Calculated properties

At the OFR2 level, a Pb substitutional on Al (3-fold site) in hexagonal Sr5Al5Sn (P-6m2) (1 in 20) (remark: doubtful: it includes the strain energy of another functional's geometry) shows an energy of substitution of -0.4 eV.